r2SCAN-D4/SMD//B3LYP-D4 with no outer waters and a literature proton hydration energy predicts that the aqueous equilibrium [MoOF4(HF)] ⇌ [MoOF5]⁻ + H⁺ (remark: the same calculation in ωB97M-V/SMD missed its lab check; the method's mean absolute error on like measurements is 4.0 log units) has an acidity constant pK_a at 25 °C of -12.6.
transition-state theory on HSE06-D3(BJ) on r2SCAN+rVV10 geometries predicts that one N2 molecule on free-standing graphene with a six-atom hole (one ring) whose 6 rim atoms each carry one H (remark: not checked against measurements; rough, by a factor of ten or more; no tunnelling) has a log₁₀ of the per-pore translocation rate in s⁻¹ from gas at 25 °C and 1 bar of -29.3 and a log₁₀ of the per-pore translocation rate in s⁻¹ from gas at 400 °C and 1 bar of -10.0.